First-principles data

When Ni solute at the Rh Σ5(310)[001] STGB (fcc) (on Rh sites, solute coverage 1.09 atoms/nm²) is calculated with r²SCAN, the closest Ni-Rh approach is 2.39 angstrom, the Bader charge qB of the Ni impurity is 0.21 e and the grain boundary expansion relative to the clean boundary, measured along the boundary normal is -0.03 angstrom.